Calculations on LaYMo2N6 [No. 38] (-1.5% (010) biaxial strain) with HISS yield a calculated E_g^dir of 2.189 eV.
With optB86b-vdW, we obtain for AlSbSiS [P3m1] a calculated E_g^dir of 0.749 eV.
Calculations on RbCdSbBr3Cl3 [No. 1] with PBE0+SOC yield a calculated E_g^dir of 4.404 eV.
With GLLB-SC, we obtain for SnSi2 [No. 119] (+2% (001) biaxial strain) a calculated E_g^dir of 0.583 eV.